Calculated properties

compound	space group	case	theory	result
CaAg$_2$As$_2$	I4/mmm, No. 139	-	DFT (PBEsol)	c-axis resistivity scaling figure of merit (ρ$_{0λ}$) 11.97 10⁻¹⁶ Ω m²
MgLaIrGe$_2$	I$\bar{4}$m2, No. 119	-	r2SCAN meta-GGA	c-axis resistivity scaling figure of merit (ρ$_{0λ}$) 21.22 10⁻¹⁶ Ω m²
MgZr$_2$Ga	P4/mmm, No. 123	-	DFT (PBEsol)	c-axis resistivity scaling figure of merit (ρ$_{0λ}$) 21.23 10⁻¹⁶ Ω m²; Poisson's ratio ν$_H$ in the Hill approximation 0.289; longitudinal sound speed in the polycrystalline material 5.108 km/s; speed of sound (shear waves, polycrystal) 2.784 km/s; Debye temperature from elastic constants 344.4 K
Li$_2$In	I4/mmm, No. 139	in the unit cell of Mg$_2$In	DFT (PBEsol)	c-axis resistivity scaling figure of merit (ρ$_{0λ}$) 18.01 10⁻¹⁶ Ω m²
ScPt$_2$In	P4/mmm, No. 123	-	r2SCAN meta-GGA	c-axis resistivity scaling figure of merit (ρ$_{0λ}$) 105.0 10⁻¹⁶ Ω m²
CaAg$_3$Si	I4mm, No. 107	-	r2SCAN meta-GGA	c-axis resistivity scaling figure of merit (ρ$_{0λ}$) 12.68 10⁻¹⁶ Ω m²
LaRuIrB$_2$	I$\bar{4}$m2, No. 119	in the unit cell of LaRuCoB$_2$	r2SCAN meta-GGA	c-axis resistivity scaling figure of merit (ρ$_{0λ}$) 17.31 10⁻¹⁶ Ω m²
Au3Cu2Sn	R32	-	DFT (PBEsol)	c-axis resistivity scaling figure of merit (ρ$_{0λ}$) 10.63 10⁻¹⁶ Ω m²
PtCdAgZn	P4mm	on the lattice of PtAuAgZn	r2SCAN meta-GGA	c-axis resistivity scaling figure of merit (ρ$_{0λ}$) 10.46 10⁻¹⁶ Ω m²
Ti$_2$Ge	P4/nmm, No. 129	-	DFT (PBEsol)	c-axis resistivity scaling figure of merit (ρ$_{0λ}$) 27.01 10⁻¹⁶ Ω m²; E − E(P$\bar{6}$2m) 28.99 meV atom⁻¹
ScNb$_2$Ru$_3$	P4/mmm, No. 123	in the unit cell of YNb$_2$Ru$_3$	r2SCAN meta-GGA	c-axis resistivity scaling figure of merit (ρ$_{0λ}$) 8.675 10⁻¹⁶ Ω m²
AlB2-type magnesium diboride	-	-	DFT-LDA	c-axis resistivity scaling figure of merit (ρ$_{0λ}$) 10.25 10⁻¹⁶ Ω m²